Computed values

tetragonal Co2SrAs2(1 0 1) surface (space group I4/mmm, #139), 11.1 Å thick by optB88-vdW -> work function 4.07 eV